Calculated properties

Crystal	Space group	Case	Method	Isotropic hyperfine parameter a for ¹¹B [MHz]	Dipolar hyperfine coupling T of ¹¹B (A∥ = a_iso + 2T) [MHz]	Boron-11 quadrupole coupling constant (QCC) [MHz]	Integrated spin magnetization in the atom's Voronoi volume [electrons]
h-BN	P63/mmc	C on N's site next to O on N's site, at the measured lattice, charge +1, spin 1/2, about Cs symmetry, nucleus: B with 2 N at 1.43 to 1.44 Å and 1 C at 1.51 Å, 1.51 Å from the atom with the most spin	PBEsol on HSE06 geometries	-14.5	-1.58	3.85	0.026